Crystal, Symmetry, Method, Remark, Enthalpy of mixing ΔH_mix from the Aem2 end members AgCd2GaO4 and AuCd2GaO4 [meV per atom]
AgAuCd4Ga2O8, "C2, No. 5", SCAN+rVV10, doubtful: it includes the strain energy of another functional's geometry, -0.499